Computed values

| formula | system | functional | remark | result |
|---|---|---|---|---|
| NH2/NH-terminated β-Si3N4(0001) (6.0 NH2 nm⁻², 6.0 NH nm⁻²) | reaction N-H* + SiH3(NSi2H6) → N-SiH3* + disilazane (first ligand exchange), periodic surface cell, 1.50 nm² | RPBE//r2SCAN+rVV10 | r2SCAN+rVV10 missed its lab check on barriers; a higher saddle may lie on the way; a lower path may exist | barrier height referenced to the adsorbed state 1.18 eV; apparent barrier referenced to separated reactants 1.56 eV; activation energy of the reverse reaction starting from the adsorbed products 1.14 eV; overall activation energy, largest rise from any state to a later one, with desorption included 1.56 eV |
| bare Mo(110) | reaction SiH3* → SiH2* + H* (further dissociation; following SiH4 → SiH3* + H*; the grafted Si is bonded to three Mo of the surface), 1.12 nm² cell | r2SCAN+rVV10 | not checked against measurements; no saddle was found | E_a from the start of the path 0.00 eV |
| α-cristobalite SiO2(101) with mixed OSiMe3/OH termination (2.4 and 2.4 nm⁻², respectively) | etch step (*O)Si(CH3)3 + HI(g) → (*O)SiI(CH3)2 + CH4(g) (HI replacing CH3), 1.63 nm^2 surface supercell | ωB97M-V//r2SCAN+rVV10 | r2SCAN+rVV10 missed its lab check on barriers | E(TS) − E(adsorbed state) 1.37 eV; energy of the TS referenced to the separated reactants 1.18 eV; E_a,rev (from the adsorbed products) 2.41 eV; overall energy barrier, desorption included (largest energy rise from any state to any later state) 1.37 eV |
| otherwise passivated Si(001)-(2×1):H surface | reaction B(CH3)3(g) → B(CH3)2* + CH3* (dissociative adsorption) at the two atoms of one dimer (bare Si and bare Si), slab area 2.36 nm² per cell | r2SCAN+rVV10 | this method missed its lab check on barriers | E_act (adsorbed reactants → TS) 0.07 eV; E(TS) − E(separated reactants) -0.34 eV; ΔE‡_rev 1.90 eV; largest energy rise from any state to any later state along the reaction coordinate 0.07 eV |
| amorphous HfO2 with 6.7 OH per nm² | reaction [C4H9O3P]H* + Hf(OtBu)4 → [C4H9O3P]Hf(OtBu)3* + tBuOH (Hf(OtBu)4 = tetrakis(tert-butoxo)hafnium) at a full inhibitor layer of butylphosphonic acid (bound by BuPO3H2 + OH* → PC4H10O3* + H2O; 3.3 per nm²), less one molecule per cell,, 1.19 nm² cell | ωB97M-V//r2SCAN+rVV10 | not checked against measurements; crowded by its periodic images; one patch of a glass that a learned potential made | surface reaction barrier starting from the adsorbed state 0.78 eV |
| amorphous Al2O3 | reaction Al-O + CH3OH → Al-OCH3 + H-O of one molecule with one Al-O bond, at one 1.91 Å bond picked as typical, with the attacked Al bonded to 5 O, and the leaving O to 4 Al at angles of 91°, 92° and 156° to the bond | PBE0-D3(BJ) on r2SCAN+rVV10 geometries | barely checked against measurements; a learned potential made the glass; other bonds change too; probably about 0.2 eV too low, to judge by coupled cluster on molecules; the search is unsure in glasses with a metal; the attacked bond doesn't fully break | transition-state energy above the molecule's lowest state beside the bond 1.59 eV |
| bare Si0.5Ge0.5(100), with buckled dimers (p(2×2)) | reaction PH3 → PH2* + H*, 1.22 nm² cell | r2SCAN+rVV10 | this method missed its lab check on barriers; a lower path may exist; one random arrangement of the alloy | surface reaction barrier starting from the adsorbed state 0.51 eV; transition-state energy referenced to the reactants at infinite separation -0.76 eV |
| MgSiO3 in non-crystalline form | reaction Si-O + H2O → Si-OH + H-O of one molecule with one Si-O bond, single site chosen for a low-energy product: bond length 1.71 Å, Si under attack bound to 4 O, departing O bound to 2 Si and 1 Mg with angles of 112° and 112° to that bond | r2SCAN on r2SCAN+rVV10 geometries | barely checked against measurements; a learned potential made the glass; other bonds change too; probably about 0.2 eV too low, to judge by coupled cluster on molecules; the search is unsure in glasses with a metal; includes the molecule's move from another atom, where it may react more easily | transition-state energy above the molecule's lowest state beside the bond 2.48 eV |
| H-covered diamond(111) | reaction H* + H* → H2(g) (recombinative desorption) at two neighbouring top atoms (C-H and C-H), slab area 0.88 nm² per cell | rev-vdW-DF2//r2SCAN+rVV10 | r2SCAN+rVV10 missed its lab check on barriers; a spin crossing wasn't calculated; its electronic state is in doubt | activation energy E_a 4.04 eV; overall activation energy (maximum energy increase from any state to any later state, including desorption) 4.25 eV |
| H-terminated Ge(111) (one H per surface Ge atom) | etch step (*Ge)3GeH + CF2(g) → (*Ge)2GeH-CF2-*Ge (CF2 inserting into the Ge-Ge back bond), supercell cross-section 1.25 nm² | HSE06-D3(BJ)//r2SCAN+rVV10 | r2SCAN+rVV10 missed its lab check on barriers | E_act (adsorbed reactants → TS) 0.90 eV; ΔE‡ measured from the separated reactants 0.77 eV; ΔE‡_rev 1.63 eV; ΔE‡_overall (maximum of E_j − E_i with state j after state i) 0.90 eV |
| AlN(10-10) surface without adsorbates | reaction AlCl3(g) → AlCl2* + Cl* (dissociative adsorption; AlCl2 goes to the N atom and Cl to the Al atom) at two bonded surface atoms (bare Al and bare N), periodic surface cell, 1.23 nm² | ωB97M-V//r2SCAN+rVV10 | r2SCAN+rVV10 missed its lab check on barriers | barrier height referenced to the adsorbed state 0.27 eV; apparent barrier referenced to separated reactants -4.13 eV; backward reaction barrier 0.38 eV |
| amorphous TiO2 with 4.1×10¹⁴ OH/cm² | reaction HfCp(OMe)3 → Hf(C5H5)(OMe)2* + OMe* (HfCp(OMe)3 = (cyclopentadienyl)trimethoxohafnium), simulation cell cross-section 1.46 nm² | HSE06-D3(BJ)//r2SCAN+rVV10 | r2SCAN+rVV10 missed its lab check on barriers; one patch of a glass that a learned potential made; the saddle may be that of another motion | surface reaction barrier starting from the adsorbed state 0.65 eV; transition-state energy referenced to the reactants at infinite separation -1.60 eV |